orthorhombic Ti₅In [Cmmm, No. 65] (+1.5% uniaxial strain along [010]) was studied in AM05, where its electronic density of states near the Fermi level (within about 0.2 eV) equals 1.375 states/eV per atom.
rhombohedral BaIn₂O₄ [R-3m, No. 166] (on the lattice of BaBi2O4) was studied in TASK, where its effective mass of electrons equals 0.45 m₀.
tetragonal CuPS₃ [P4₂/mnm, No. 136] (at 3 GPa) was studied in PBEsol (remark: doubtful: the result may have an error that comes from the set-up or the analysis), where its effective mass of electrons equals 1.20 m₀.
Within r2SCAN+D4, triclinic C₁₀H₂₄Cu₂N₄O₈ [P-1, No. 2] (at 1 GPa) (remark: not the ground state; doubtful) is found to have an effective mass of electrons of 4.97 m₀.
Within PET-MAD-S 1.6 (machine-learned potential), trigonal InAl₅N₆ [P3m1, No. 156] (-3% biaxial strain in the (0001) plane) is found to have a strain energy of 26.30 meV/atom and a mean in-plane stress σ_∥ (positive = tensile) of -13.28 GPa.
B8 BaO (-1.6% biaxial strain in the (11-20) plane) was studied in revM06, where its calculated min. direct gap equals 5.401 eV and its median photon energy of the optical transitions equals 11.09 eV. Experimentally, unstrained BaO (NaCl type, Fm-3m) has a smallest direct gap of 3.98 eV (single crystal, 2 K, direct gap at X point).
Within PBE0, cubic Ag₃PO₄ (+2.25% biaxial strain in the (001) plane, other dimensions held) is found to have a calculated min. direct gap of 2.598 eV and a median photon energy of the optical transitions of 10.72 eV.
Within HSE06, TaTe3Se [Ama2] is found to have a formation energy per atom of -0.38 eV/atom.
InCuFe2S4 [I-42m] was studied in SevenNet-0 (machine-learned potential), where its atomic volume equals 20.4 Å3/atom.
trigonal Ba₃Sc₂HfO₉ [P-3m1, No. 164] (-1% biaxial strain in the (0001) plane) was studied in SevenNet-0 (machine-learned potential), where its strain energy equals 1.905 meV/atom and its mean in-plane stress σ_∥ (positive = tensile) equals -2.048 GPa.
trigonal Zr₃S₂Se₂Te₂ [P-3m1, No. 164] (+2% biaxial strain in the (0001) plane, other dimensions held) was studied in BEEF-vdW, where its strain energy equals 6.388 meV/atom and its mean in-plane stress σ_∥ (positive = tensile) equals 1.817 GPa.
Within r2SCAN, Cu3AsS4 [P-43m] is found to have a lattice parameter along the a axis of 5.258 Å, a calculated density of 4.498 g/cm3, a mean nearest-neighbour distance of 2.274 Å, a shortest center-to-vertex distance in the S coordination polyhedron of 2.270 Å and a largest S–ligand distance in the first coordination shell of 2.297 Å. Measurements on Cu3AsS4 (enargite, Pmn21) find a density of 4.43 g/cm³.
Within HSE06, orthorhombic ZrTaPd₈ [Cmmm, No. 65] is found to have a formation energy per atom of -0.31 eV/atom.
CaScPb6 [P4/mmm] was studied in HSE06, where its calculated energy gap equals 0.00 eV.
monoclinic C₂H₅N₇O₄ [P2₁/c, No. 14] (at 1.5 GPa) was studied in rVV10, where its wavenumber of the lowest-lying optical phonon at the Brillouin zone centre (negative if imaginary) equals 47.64 1/cm.
Within PET-OMAD-S (machine-learned potential), orthorhombic La₈IrRuZn₆ [Cmmm, No. 65] (at 1 GPa) is found to have an atomic volume of 23.8 Å3/atom.